First-principles data

F6FePa (space group Immm, orthorhombic) | r2SCAN+U | Fe magnetic moment: 3.50 μB | Pa magnetic moment: 0.81 μB
FePdPt4 (space group P4/mmm, tetragonal) | r2SCAN | bulk modulus B: 235 GPa
Cl6CsRe (space group R-3, rhombohedral) | r2SCAN+rVV10 | Re–Cl nearest-neighbor distance: 2.32 Å | Cs–Cl nearest-neighbor distance: 3.58 Å
In2La (space group Fd-3m, cubic) | r2SCAN | unscreened free-electron (Drude) plasma energy: 3.10 eV | lowest plasmon excitation energy: 11.61 eV | quasi-static Q_LSPR (−ε1/ε2) at 633 nm: 0.09 | solar absorptance αs (opaque): 39 % | visible light transmittance of a 10 nm film: 21 % | ⟨ε2^inter⟩ (800–2500 nm): 47
BaCaGaPt (space group Amm2, orthorhombic) | r2SCAN (remark: metallic, and in good metals electrons carry most of the heat) | ratio of bulk to shear moduli (K/G): 1.75 | longitudinal elastic wave velocity (vl): 2.80 km/s | speed of sound (transverse waves): 1.59 km/s | average elastic wave velocity vm: 1.77 km/s | T_Debye: 169 K | κ_min: 0.34 W m⁻¹ K⁻¹
CsF6KNp (space group P-31c, trigonal) | r2SCAN+U | size of the K NMR quadrupolar coupling CQ: 2.25 MHz | highest-frequency K NQR line: 1.13 MHz | F-site Vzz: 2.88 ×10²¹ V/m² | EFG asymmetry parameter η at the F site: 0.12
Li7Sn2 (space group Cmmm, orthorhombic) | r2SCAN | L* value: 77 | CIELAB a*: -2 | color parameter b*: 4 | chroma C*: 4
CsAg2PSe4 (space group I222) | r2SCAN+rVV10 | ΔE_hull: 41 meV/atom | cohesive energy Ec: 3.14 eV atom⁻¹ | volumetric mass density: 5.06 g/cc
Sr2Ca6Au (space group Fm-3m) | r2SCAN | plasma frequency: 3.24 eV | √⟨v_F²⟩: 4.68 ×10⁵ m/s | ρ0λ product: 23.6 ×10⁻¹⁶ Ω m² | current spin polarization: 6 %
LiMoO6V (space group Cm, monoclinic) | HSE06 | calculated band gap Eg: 4.19 eV
Au2BaMg (space group R-3m, rhombohedral) | r2SCAN | Im ε_inter at ħω = 0.5 eV: 49 | Im ε_inter at ħω = 0.75 eV: 28 | Im ε_inter at ħω = 1 eV: 23 | Im ε_inter at ħω = 1.25 eV: 18 | Im ε_inter at ħω = 1.5 eV: 11 | Im ε_inter at ħω = 2 eV: 10
Sr5Al5Sb (space group P-6m2) | r2SCAN | volume: 28.8 Å3/atom